Q: What does PET-OMAD-S (machine-learned potential) give for Hf3C2N (No. 139) (remark: without LO-TO splitting)?
A: The highest zone-center phonon frequency is 624 cm-1.

Q: What does MACE-MPA-0 (machine-learned potential) give for Cu2Ni3Sn2 (No. 166)?
A: The volume is 14.4 Å³/atom.